| Formula | System | Theory | Remark | Result |
|---|---|---|---|---|
| fluorinated anatase TiO2(101), with 10.3 F per nm² | reaction Ti* + 4 F* + 2 Al(CH3)3(g) → Ti vacancy + TiF2(CH3)2(g) + 2 AlF(CH3)2(g) at a top Ti atom (originally bonded to 4 O and 2 F), 1.16 nm² slab cell | rev-vdW-DF2//r²SCAN+rVV10 | r2SCAN+rVV10 missed its lab check on which materials etch | overall reaction energy per atom removed 2.98 eV |
| amorphous InGaZnO4 (cooled at 270 K/ps) | Ga atom (bonded to 4 O; 3.50 Å from the defect) at an O vacancy (charge 0; the missing O was bonded to 2 In and 1 Ga; nearest metals In at 1.7 Å, In at 1.8 Å, Ga at 2.4 Å, Ga at 3.5 Å and In at 3.7 Å) | r²SCAN | such values missed their lab check; a learned potential made the glass; includes a lasting rearrangement of the glass | quadrupole coupling C_Q of ⁷¹Ga 23.4 MHz; field-gradient asymmetry η 0.15 |
| MoOF4 adsorbed on Mo(110) precovered with 10.7 H per nm² | 1.12 nm² cell | rev-vdW-DF2 | this method missed its lab check on clean surfaces; it may split as it lands | change in adsorption energy from the clean surface (positive if weaker) 0.65 eV |
| vanadium–vacancy pair, with V substituting for Mo and the vacancy on the S sublattice, in free-standing single-layer 2H-MoS2 | - | HSE | such sites, shapes and spins missed their lab check | distance from the V atom to its nearest neighbour, S (charge +1) 2.21 Å; Bader charge of the V atom (charge +1) 1.44 e; net spin moment (charge 0) 1 μB; distance from the V atom to its nearest neighbour, S (charge 0) 2.28 Å; Bader charge of the V atom (charge 0) 1.41 e; net spin moment (charge -1) 0.0 μB |
| AlN(0001) with every outermost Al atom capped by NH2 or NH3 in a 3:1 ratio, after MoO2Cl2 reacts at N-H* to give N-MoO2Cl* and HCl | reaction MoO2Cl* + H2 → MoHO2* + HCl, in-plane cell area 1.00 nm² | r²SCAN+rVV10 | the polar slab has an unscreened field; the precursor's own reaction is doubtful; the reference surface relaxed to a lower form | length of the new Mo-H bond in the product 1.74 Å |
| amorphous Ga-Zn-O with Ga:Zn = 1:1 | O atom (bonded to 2 Ga and 1 Zn; 3.22 Å from the defect) at interstitial H (charge +1; as a hydroxyl; nearest metals Zn at 2.3 Å, Zn at 2.4 Å, Zn at 2.5 Å, Zn at 2.8 Å and Zn at 3.2 Å) | HSE06 on r²SCAN geometries | such values missed their lab check; a learned potential made the glass | quadrupole coupling C_Q of ¹⁷O 4.60 MHz |
| hexagonal lanthana | Al dopant on a La site, charge-state-specific ground-state geometry | HSE | not checked against measurements | relaxation volume (charge -1, Fermi level at the valence band top) -0.6 Å³; relaxation volume (charge -1, Fermi level at the conduction band bottom) -1.5 Å³ |
| reaction SiH3F + H2O → HF + SiH3(OH) in aqueous solution | 1 molar in pure water, molecules treated as undissociated, explicit solvent omitted | LC-ωPBE-D3(BJ)/SMD//B3LYP-D4 | checked against only a few measurements; the continuum hydrates HF too weakly | Gibbs energy of reaction at 25 °C 31.3 kJ/mol |